DFT results

When ZrTiWSi6 [P2, No. 3] (-0.75% biaxial strain in the (001) plane) is calculated with PBEsol, the density of states within about 0.2 eV of the Fermi energy is 0.249 states/eV per atom, the total energy per atom referenced to zero strain is 2.259 meV per atom and the average in-plane stress (tensile positive) is -3.339 GPa. When ordered Zr0.5Ti0.5Cl4 [P2, No. 3] (on the lattice of HfZrCl8) is calculated with PBE0, the calculated bandgap is 4.46 eV. When WMo2S4Se2 [Cm, No. 8] (-1.5% uniaxial strain along [010]) is calculated with GFN1-xTB (tight binding), the effective mass of electrons is 0.97 m₀. We ran HSE06 on Sc3C2Br [P-3m1] (on the lattice of Sc3C2Cl) and found that its calculated bandgap is 1.21 eV. When Ge3Si3N8 [Pm] (-0.75% biaxial strain in the (001) plane) is calculated with PBEsol, the effective mass of electrons is 0.37 m₀. When L12 Pd3Au is calculated with PW91, the density of states within about 0.2 eV of the Fermi energy is 1.318 states/eV per atom. When Ni4GeSi3 [R3] (+1% biaxial strain in the (0001) plane) is calculated with PBE, the calculated bandgap is 0.00 eV. When YTaO4 [P-4m2, No. 115] is calculated with HSE06@PBE, the calculated bandgap is 4.37 eV. In the lab, YTaO4 (phase not stated) shows an optical gap of 5.1 eV (absorbance spectrum). We ran MS2 on IrHf2NbO8 [Cmm2, No. 35] (-1.2% uniaxial strain along [100]) and found that its calculated Eg (direct) is 0.820 eV. We ran PET-OMAD-S (machine-learned potential) on HfSiC2 [R3m, No. 160] (remark: without LO-TO splitting) and found that its highest optical phonon frequency at Γ is 771 cm-1. We ran MEAM (force field) on NiCu4 [C2/m, No. 12] (-0.5% biaxial strain in the (100) plane) and found that its total energy per atom referenced to zero strain is 0.460 meV per atom and its average in-plane stress (tensile positive) is -1.258 GPa. We ran PBE on a 2D sheet of GeS (on the lattice of GeSe) and found that its ionization energy is 5.25 eV. When ordered In0.25Ga0.75S [P3m1, No. 156] (-3% uniaxial strain along [1-100]) is calculated with PBE+D3(BJ), the cell volume per atom is 22.4 Å^3/atom. We ran PBEsol on YScO3 [R-3c, No. 167] and found that its effective mass of electrons is 0.65 m₀. We ran PBE on wurtzite CdS [P63mc] (remark: doubtful) and found that its static dielectric constant is 10.0. Experiment gives it a static permittivity of 8.9 (hexagonal, single crystal). We ran PET-OMat-S (machine-learned potential) on Fe8Co5Pd3 [Cmm2, No. 35] (-3% biaxial strain in the (001) plane) and found that its total energy per atom referenced to zero strain is 18.90 meV per atom and its average in-plane stress (tensile positive) is -7.900 GPa.